DFT results

Calculations on the Fe-Au compound FeAu5 (space group Cmmm) with EAM (force field) (remark: not the ground state) yield a shear modulus (Hill average) of 39.92 GPa, a Young's modulus (Hill average) of 111.4 GPa, a Poisson's ratio (Hill average) of 0.396, a longitudinal speed of sound in a polycrystal of 3.578 km/s, a transverse speed of sound in a polycrystal of 1.488 km/s and an elastic Debye temperature of 199.0 K.
With PET-OMat-S (machine-learned potential), we obtain for TiV2CN2 (space group I4/mmm) a shear modulus (Hill average) of 169.0 GPa, a Young's modulus (Hill average) of 421.3 GPa, a highest zone-centre vibration of the computed cell of 707.2 cm⁻¹, a Poisson's ratio (Hill average) of 0.247, a longitudinal speed of sound in a polycrystal of 9.389 km/s and a transverse speed of sound in a polycrystal of 5.445 km/s.
With MACE-MPA-0 (machine-learned potential), we obtain for the potassium sodium silver carbide K2NaAg3C6 (space group C2/m) a shear modulus (Hill average) of 17.99 GPa, a Young's modulus (Hill average) of 46.16 GPa, a Poisson's ratio (Hill average) of 0.283, a longitudinal speed of sound in a polycrystal of 4.502 km/s, a transverse speed of sound in a polycrystal of 2.478 km/s and an elastic Debye temperature of 287.2 K.
With MACE-MPA-0 (machine-learned potential), we obtain for Ti3Nb2V2 (space group C2/m) a shear modulus (Hill average) of 18.84 GPa, a Young's modulus (Hill average) of 53.65 GPa, a Poisson's ratio (Hill average) of 0.424, a longitudinal speed of sound in a polycrystal of 4.767 km/s, a transverse speed of sound in a polycrystal of 1.736 km/s and an elastic Debye temperature of 231.2 K.
With vdW-DF2, we obtain for the platinum zirconium oxide Pt3ZrO (space group Pm-3m) a shear modulus (Hill average) of 26.85 GPa, a Young's modulus (Hill average) of 75.83 GPa, an elastic constant C11 of 250.9 GPa, an elastic constant C12 of 89.90 GPa, an elastic constant C44 of 10.05 GPa and a Poisson's ratio (Hill average) of 0.412.
With PET-OMat-S (machine-learned potential), we obtain for the Al-Nb-Mo compound AlNb2Mo (space group Immm) a shear modulus (Hill average) of 60.39 GPa, a Young's modulus (Hill average) of 161.0 GPa, a Poisson's ratio (Hill average) of 0.333, a longitudinal speed of sound in a polycrystal of 5.678 km/s, a transverse speed of sound in a polycrystal of 2.842 km/s and an elastic Debye temperature of 368.1 K.
With MACE-MPA-0 (machine-learned potential), we obtain for TiVAl (space group I4mm) a shear modulus (Hill average) of 40.06 GPa, a Young's modulus (Hill average) of 106.9 GPa, an elastic constant C11 of 120.9 GPa, an elastic constant C12 of 107.9 GPa, an elastic constant C13 of 85.64 GPa and an elastic constant C33 of 173.5 GPa.
Calculations on ordered Mg0.5Hg0.25Zn0.25Te (space group Pm) with SevenNet-l3i5 (machine-learned potential) yield a shear modulus (Hill average) of 13.34 GPa, a Young's modulus (Hill average) of 35.46 GPa, a Poisson's ratio (Hill average) of 0.329, a longitudinal speed of sound in a polycrystal of 3.217 km/s, a transverse speed of sound in a polycrystal of 1.625 km/s and an elastic Debye temperature of 167.6 K.
With DFT-PBEsol, we obtain for Zr2MnFeIr2Al2 (space group P-4m2) a shear modulus (Hill average) of 92.01 GPa, a Young's modulus (Hill average) of 239.5 GPa, an elastic constant C11 of 329.2 GPa, an elastic constant C12 of 125.1 GPa, an elastic constant C13 of 146.9 GPa and an elastic constant C33 of 314.6 GPa.
With DFT-PBEsol, we obtain for Al6P3AsSb2 (space group P3m1) (on the lattice of Ga6P3AsSb2) a shear modulus (Hill average) of 37.25 GPa, a Young's modulus (Hill average) of 95.76 GPa, an elastic constant C11 of 130.7 GPa, an elastic constant C12 of 48.29 GPa, an elastic constant C13 of 41.91 GPa and an elastic constant C33 of 144.4 GPa.
Calculations on the tin bismuth lead oxide SnBi2PbO6 (space group R3) with MACE-MPA-0 (machine-learned potential) yield a shear modulus (Hill average) of 14.68 GPa, a Young's modulus (Hill average) of 40.86 GPa, an elastic constant C11 of 100.8 GPa, an elastic constant C12 of 74.20 GPa, an elastic constant C13 of 42.45 GPa and an elastic constant C33 of 70.39 GPa.
With DFT (LDA), we obtain for the lithium aluminum sulfide LiAlS2 (space group I-42d) a shear modulus (Hill average) of 23.02 GPa, a Young's modulus (Hill average) of 60.27 GPa, an elastic constant C11 of 73.13 GPa, an elastic constant C12 of 35.88 GPa and an elastic constant C13 of 46.60 GPa.
With DFT (LDA), we obtain for C2N2Te3 (space group Pnma) a shear modulus (Hill average) of 7.96 GPa, a Young's modulus (Hill average) of 20.24 GPa and a Poisson's ratio (Hill average) of 0.271.
With SevenNet-0 (machine-learned potential), we obtain for the tungsten gallium carbide W2GaC (space group P63/mmc) a shear modulus (Hill average) of 49.81 GPa, a Young's modulus (Hill average) of 137.6 GPa, an elastic constant C11 of 280.1 GPa, an elastic constant C12 of 145.3 GPa, an elastic constant C13 of 155.8 GPa and an elastic constant C33 of 268.0 GPa.
Calculations on the Pt-Cd-In compound PtCdIn (space group P4/nmm) with PET-OMat-S (machine-learned potential) yield a shear modulus (Hill average) of 14.28 GPa, a Young's modulus (Hill average) of 40.51 GPa, an elastic constant C11 of 104.6 GPa, an elastic constant C12 of 73.55 GPa, an elastic constant C13 of 72.16 GPa and an elastic constant C33 of 103.8 GPa.
Calculations on Y2Ir6Al (space group C2/m) with MACE-MPA-0 (machine-learned potential) yield a shear modulus (Hill average) of 60.74 GPa, a Young's modulus (Hill average) of 162.3 GPa, a Poisson's ratio (Hill average) of 0.336, a longitudinal speed of sound in a polycrystal of 4.180 km/s, a transverse speed of sound in a polycrystal of 2.077 km/s and an elastic Debye temperature of 265.8 K.